Simulation summary

Within DFT (PBEsol), In3Ga3As2PSb3 (space group Pm, no. 6) is found to have a ΔE_mix vs. Pm InGaAsSb and Pm InGaPSb of 7.984 meV per atom. A sheet of TlGaGe2Te2 (space group R3m) (2 layers) was studied in PBE+D3(BJ) (remark: doubtful), where its work function Φ equals 4.36 eV. Within DFT (PBEsol), the (100) surface of Ni2Cu (space group I4/mmm) (4.9 Å film) is found to have a density of electronic states g(E) within roughly 0.2 eV on either side of the Fermi level of 1.569 states/eV per atom, a spin polarization around the Fermi energy of -75.56 % and a largest single-site spin moment (m_max) of 0.667 Bohr magnetons. A neutral Li vacancy in LiFeP (space group P4/nmm) (24-atom cell, from the pure elements) was studied in PET-OMat-S (machine-learned potential), where its defect formation energy equals 1.45 eV. Within HSE06@PBE, the (0001) facet of alpha-quartz GeO2 (space group P3_121, no. 152) (7.5 Å slab) is found to have an ionization potential (IP) of 9.56 eV. Within DFT (PBE), TiNb3Mo2C3 (space group P3m1, no. 156) is found to have a lattice parameter a of 3.095 Å and a lattice parameter c of 14.54 Å. Ga3AsSb2 (space group Cmc21) was studied in PBE+D3 (remark: doubtful: it includes the strain energy of another functional's geometry), where its heat of formation equals -0.20 eV atom⁻¹. Within PET-MAD-S 1.6 (machine-learned potential), Nb3Mo4 (space group C2/m, no. 12) is found to have a lowest q = 0 optical phonon frequency ν_opt (minus sign if imaginary) of 91.12 cm⁻¹.